Computed values

Within r2SCAN meta-GGA, Hf₃ZrGe₂ (Fmm2, orthorhombic) is found to have a n(Hf 5d) per atom summed over filled states of 3.1, an occupied Hf 5d band centre relative to E_F of -1.61 eV, a n(Zr 4d) per atom summed over filled states of 3.1, an occupied Zr 4d band centre relative to E_F of -1.57 eV, a n(Ge 4s) per atom summed over filled states of 1.3 and an occupied Ge 4s band centre relative to E_F of -9.10 eV.
Within r2SCAN meta-GGA, CuInHfSeS₂ (Cmcm, orthorhombic) is found to have a n(Cu 3d) per atom summed over filled states of 9.7, an occupied Cu 3d band centre relative to the VBM of -2.62 eV, a n(In 5s) per atom summed over filled states of 1.9, an occupied In 5s band centre relative to the VBM of -3.43 eV, a n(In 5p) per atom summed over filled states of 0.9 and a n(Hf 5d) per atom summed over filled states of 2.7.
Within r2SCAN meta-GGA, Y₃Ir₇Zn₂ (R3̄m, rhombohedral) is found to have a n(Y 4d) per atom summed over filled states of 2.1, an occupied Y 4d band centre relative to E_F of -2.99 eV, a n(Ir 5d) per atom summed over filled states of 8.0, an occupied Ir 5d band centre relative to E_F of -3.08 eV, a n(Zn 3d) per atom summed over filled states of 9.9 and an occupied Zn 3d band centre relative to E_F of -7.43 eV.
Within r²SCAN+rVV10, C13H19BO3 (P-1) is found to have a n(O 2p) per atom summed over filled states of 4.6 and an occupied O 2p band centre relative to the VBM of -3.89 eV.
double perovskite Sr₂YSbO₆ was studied in r2SCAN meta-GGA, where its n(O 2p) per atom summed over filled states equals 5.1 and its occupied O 2p band centre relative to the VBM equals -1.48 eV.
Y₂NiRu (Amm2, orthorhombic) was studied in r2SCAN meta-GGA, where its n(Y 4d) per atom summed over filled states equals 2.0, its occupied Y 4d band centre relative to E_F equals -1.91 eV, its n(Ni 3d) per atom summed over filled states equals 8.8, its occupied Ni 3d band centre relative to E_F equals -1.92 eV, its n(Ru 4d) per atom summed over filled states equals 7.6 and its occupied Ru 4d band centre relative to E_F equals -1.96 eV.
CaMg2BiN (P4/mmm) was studied in r2SCAN meta-GGA, where its n(Bi 6s) per atom summed over filled states equals 1.8, its occupied Bi 6s band centre relative to E_F equals -10.93 eV, its n(Bi 6p) per atom summed over filled states equals 4.9, its occupied Bi 6p band centre relative to E_F equals -2.32 eV, its n(N 2p) per atom summed over filled states equals 4.9 and its occupied N 2p band centre relative to E_F equals -2.80 eV.
NbNi4As2 (P42/mnm) was studied in r2SCAN meta-GGA, where its n(Nb 4d) per atom summed over filled states equals 4.5, its occupied Nb 4d band centre relative to E_F equals -2.62 eV, its n(Ni 3d) per atom summed over filled states equals 8.9, its occupied Ni 3d band centre relative to E_F equals -2.11 eV, its n(As 4s) per atom summed over filled states equals 1.5 and its occupied As 4s band centre relative to E_F equals -13.03 eV.
Within r²SCAN+rVV10, Fr₄P₂S₆ (C2/m, monoclinic) is found to have a n(P 3p) per atom summed over filled states of 2.9, a n(S 3p) per atom summed over filled states of 4.9 and an occupied S 3p band centre relative to the VBM of -1.63 eV.
Within r2SCAN meta-GGA, Ti₆TaBi (Amm2, orthorhombic) is found to have a n(Bi 6p) per atom summed over filled states of 3.8 and an occupied Bi 6p band centre relative to E_F of -3.84 eV.
Within r²SCAN+rVV10, SnGe₃Te₄ (Pmn2₁, orthorhombic) is found to have a n(Te 5s) per atom summed over filled states of 1.8, an occupied Te 5s band centre relative to the VBM of -11.55 eV, a n(Te 5p) per atom summed over filled states of 4.1 and an occupied Te 5p band centre relative to the VBM of -3.16 eV.
RbIn₂NpCl₆ (R3, rhombohedral) was studied in r²SCAN+U, where its n(Np 5f) per atom summed over filled states equals 4.2, its occupied Np 5f band centre relative to the VBM equals -0.26 eV, its n(Cl 3p) per atom summed over filled states equals 5.5 and its occupied Cl 3p band centre relative to the VBM equals -3.12 eV.